First-principles data

Within r2SCAN+rVV10, the reaction Ru(EtCp)(dmpd) → Ru(dmpd)* + EtCp* (Ru(EtCp)(dmpd) = (2,4-dimethylpentadienyl)(ethylcyclopentadienyl)ruthenium) at a full inhibitor layer of butanethiol (bound by BuSH → C4H9S* + ½ H2; 6.1 per nm²) on bare Cu(111) (1.48 nm² cell) (remark: not checked against measurements; a surface atom is drawn up, over an unknown barrier; from a constrained structure, not a true saddle; its electronic state is in doubt) is found to have an E<sub>TS</sub> relative to the separated reactants of 4.11 eV, an energy barrier with respect to the adsorbed state of 4.54 eV and an E<sub>TS</sub>(inhibited) − E<sub>TS</sub>(uninhibited), each at its best site of 4.09 eV.
Within rev-vdW-DF2//r2SCAN+rVV10, the reaction [C3H7O]* + HfCl4 → Cl* + [C3H7O]HfCl3 at a full inhibitor layer of isopropanol (bound by iPrOH + OH* → C3H7O* + H2O; 5.0 per nm²) on OH-terminated amorphous HfO<sub>2</sub> (6.7 OH nm⁻²) (1.19 nm² surface unit cell) (remark: not checked against measurements; one patch of a glass that a learned potential made; other bonds change too; the top may be a constrained point on the way into the layer) is found to have an E<sub>TS</sub> relative to the separated reactants of 0.67 eV.
The reaction [C8H17S]* + Mo(CO)6 → [C8H17S]Mo(CO)5* + CO at a full inhibitor layer of 1-octanethiol (bound by OctSH → C8H17S* + ½ H2; 5.6 per nm²) on TiN(100) (clean surface) (1.78 nm² surface unit cell) was studied in r2SCAN+rVV10 (remark: not checked against measurements; from a constrained structure, not a true saddle), where its E<sub>TS</sub> relative to the separated reactants equals 9.23 eV and its energy barrier with respect to the adsorbed state equals 9.54 eV.
Within ωB97M-V//r2SCAN+rVV10, the reaction N-H* + APTES → N-Si(OEt)2(C3H8N)* + EtOH (APTES = (3-aminopropyl)triethoxysilane) on amorphous Si<sub>3</sub>N<sub>4</sub>, surface groups: 4.3 NH<sub>2</sub>/nm² + 4.3 NH/nm² (1.16 nm² surface unit cell) (remark: r2SCAN+rVV10 missed its lab check on barriers; a higher saddle may lie on the way; an unconfirmed saddle; its edge-sharing tetrahedra may be unusually reactive; one patch of a glass that a learned potential made; the slab has a lower form) is found to have an E<sub>TS</sub> relative to the separated reactants of 0.21 eV.